Simulation summary

[RPBE//rev-vdW-DF2] reaction Al(N(CH3)2)(CH3)2* → Al(CH3)2* + N(CH3)2* on Mo(110): reaction barrier measured from the adsorbed reactant = 0.41 eV, transition-state energy relative to the gas-phase reactant = -0.45 eV
[optB88-vdW//rev-vdW-DF2] H2* dissociation to 2 H* on C2H5/Ru(10-15) at a coverage of 5.9 C2H5/nm², 1.35 nm² cell (remark: the same calculation in rev-vdW-DF2 missed its lab check on clean surfaces' barriers; the layer rearranges into a lower form than its reference; it may split as it lands; the barrier may be too high, as the path starts above the reactants' lowest state; counts from the reactant's rearranged layer; the top may be too high, as its layer is in a higher form than the reactant's; the search may have missed a lower arrangement of the layer): reaction barrier measured from the adsorbed reactant = 0.56 eV